hexagonal Na₃Sb (No. 194) (at 4 GPa) was studied in HSE06, where its calculated smallest direct gap equals 1.439 eV. In the lab, Na3Sb (hexagonal, Na3As type, P63/mmc) shows a band gap of 1.1 eV (n-type).
Within PBEsol, CsTaOBr4 (C2) (remark: doubtful) is found to have a directionally averaged hole effective mass (harmonic mean) of 1.262 m0.
Within LDA, AlO₆Sr₂Ta (No. 87) is found to have a calculated electronic band gap of 3.6 eV.
HfO₆Sr₂Zr (No. 8) was studied in PBEsol, where its Voigt–Reuss–Hill shear modulus equals 42.18 GPa, its Young's modulus E in the Hill approximation equals 113.1 GPa, its highest Gamma-point phonon wavenumber of the calculated cell equals 648.7 1/cm, its mixing energy relative to SrZrO₃ and SrHfO₃ in the C2/m structure equals 0.171 meV/atom, its Poisson's ratio (Hill) equals 0.340 and its longitudinal acoustic velocity (polycrystalline average) equals 5.386 km s⁻¹.
Within rVV10, LiSe8 (C2/m) is found to have a d_avg (Se site to first-shell neighbours) of 2.235 Å.
S₃SeSn₆Te₂ (No. 8) was studied in r²SCAN (remark: doubtful: the gap is so narrow that the bands may be inverted), where its m_e* equals 0.15 m0.
Within PET-OMAD-S (machine-learned potential), Be₂HgS₄Zn (No. 111) (+1% biaxial strain in the (001) plane, other dimensions held) is found to have an energy difference ΔE with respect to the unstrained lattice of 1.893 meV/atom and an average in-plane normal stress (+ tensile, − compressive) of 1.655 GPa.
AsCuIn₂Se₂ (No. 119) was studied in PET-OMAD-S (machine-learned potential), where its average lattice thermal conductivity at room temperature equals 7.217 W/m-K, its in-plane (⊥ c) lattice thermal conductivity at room temperature equals 8.075 W/m-K, its c-axis κ_lat at room temperature equals 5.500 W/m-K and its isotopically pure lattice thermal conductivity κ_pure at room temperature, averaged over x, y and z equals 7.255 W/m-K.
Within SevenNet-0+D3(BJ) (machine-learned potential), Ag2In2SeS3 (C2) is found to have a ΔE_f of -0.5 eV atom⁻¹.
As₃Mg₂PPb₂ (No. 5) was studied in PBEsol, where its Voigt–Reuss–Hill shear modulus equals 18.26 GPa, its Young's modulus E in the Hill approximation equals 48.46 GPa, its highest Gamma-point phonon wavenumber of the calculated cell equals 335.7 1/cm, its Poisson's ratio (Hill) equals 0.327, its longitudinal acoustic velocity (polycrystalline average) equals 3.670 km s⁻¹ and its transverse elastic wave velocity in the polycrystal equals 1.860 km s⁻¹.
CdPSb (No. 5) (+0.5% uniaxial strain along [100]) was studied in HSE06, where its lattice parameter a equals 4.795 Å, its b lattice parameter equals 11.56 Å, its unit-cell parameter c equals 6.262 Å, its crystallographic density D_x equals 5.441 g cm⁻³, its average nearest-neighbor distance ⟨d_NN⟩ equals 2.466 Å and its shortest center-to-vertex distance in the Cd coordination polyhedron equals 2.659 Å.
Within PBEsol, BaCu₂O₂ (No. 141) (remark: doubtful) is found to have a static ε_r of 16.
AlBCr₂ (No. 194) (+1.6% uniaxial strain along [11-20], other dimensions held) was studied in r²SCAN, where its frequency of the lowest Γ-point optical mode (negative values denote imaginary frequencies) equals 117.1 1/cm.
Within HSE06, CaNPt (No. 131) (+3% biaxial strain in the (110) plane) (remark: without LO-TO splitting) is found to have a highest-frequency Γ mode without LO–TO splitting of 886 1/cm.
Within r²SCAN+rVV10, LaPtAs (I41md) is found to have a ΔE_f of -1.4 eV atom⁻¹.
Within MACE-MPA-0+D3(BJ) (machine-learned potential), AlCu₂InSe₃Te (No. 1) is found to have a Voigt–Reuss–Hill shear modulus of 20.96 GPa, a Young's modulus E in the Hill approximation of 56.39 GPa, a Poisson's ratio (Hill) of 0.345, a longitudinal acoustic velocity (polycrystalline average) of 4.037 km s⁻¹, a transverse elastic wave velocity in the polycrystal of 1.964 km s⁻¹ and a θ_D from the mean sound velocity of 227.2 K.
FeNb₉Ru₂ (No. 12) was studied in PET-OMat-S (machine-learned potential), where its volume per atom equals 17 A^3/atom.
Within mBEEF, CdPb₂S₂Se (No. 8) is found to have a directionally averaged hole effective mass (harmonic mean) of 0.766 m0.
Within r²SCAN+D3(BJ), Ga₆MgTi (No. 123) is found to have a ΔE_f of -0.2 eV atom⁻¹.
Zr2WIn (P4/mmm) was studied in HISS, where its elastic constant C13 equals 101.0 GPa, its elastic constant C33 equals 177.0 GPa, its elastic constant C44 equals 36.76 GPa, its Poisson's ratio (Hill) equals 0.337, its longitudinal acoustic velocity (polycrystalline average) equals 4.578 km s⁻¹ and its transverse elastic wave velocity in the polycrystal equals 2.269 km s⁻¹.
N₆Sr (No. 70) (at 2.5 GPa) was studied in HSE06, where its frequency of the lowest Γ-point optical mode (negative values denote imaginary frequencies) equals 51.00 1/cm.
Er₃InO (No. 221) (on the lattice of Sc3InO) was studied in r²SCAN+SOC, where its magnetization M equals 1.6 Bohr magnetons per atom.
Within SOGGA11, AlCuIrNi (No. 216) (remark: without LO-TO splitting) is found to have a highest-frequency Γ mode without LO–TO splitting of 299 1/cm.
Within PET-OMat-S (machine-learned potential), Hf₂Rh₃Y (No. 123) (remark: without LO-TO splitting) is found to have a highest-frequency Γ mode without LO–TO splitting of 171 1/cm.
Within r²SCAN+D3(BJ), BNaO₂ (No. 15) (on the lattice of AgBO2) is found to have a frequency of the lowest Γ-point optical mode (negative values denote imaginary frequencies) of 25.65 1/cm.
BiOS (No. 139) was studied in PET-OMAD-S (machine-learned potential) (remark: without LO-TO splitting), where its highest-frequency Γ mode without LO–TO splitting equals 514 1/cm.
Within HSE06+D3(BJ), S₃Sb₂ (No. 14) (+1.6% biaxial strain in the (010) plane, other dimensions held) is found to have a calculated smallest direct gap of 2.453 eV. When unstrained S3Sb2 (Pnma) is measured, the smallest direct gap is 1.72 eV (single crystal, optical absorption).
Within r²SCAN, ScZr2Zn (I-4m2) is found to have a volume per atom of 21 A^3/atom.
LuMnNO (P4/mmm) was studied in PET-OMat-S (machine-learned potential) (remark: not the ground state), where its Voigt–Reuss–Hill shear modulus equals 102.9 GPa, its Young's modulus E in the Hill approximation equals 253.7 GPa, its elastic constant C11 equals 287.8 GPa, its elastic constant C12 equals 68.85 GPa, its elastic constant C13 equals 93.92 GPa and its elastic constant C33 equals 347.7 GPa.
Within PET-MAD-S 1.6 (machine-learned potential), C₂GaMo₄Zn (No. 187) is found to have a frequency of the lowest Γ-point optical mode (negative values denote imaginary frequencies) of 71.81 1/cm.
BaP₂ (No. 141) was studied in PBEsol, where its volume per atom equals 24 A^3/atom.
Ni₃PdSi₈ (No. 221) was studied in r²SCAN, where its volume per atom equals 14 A^3/atom.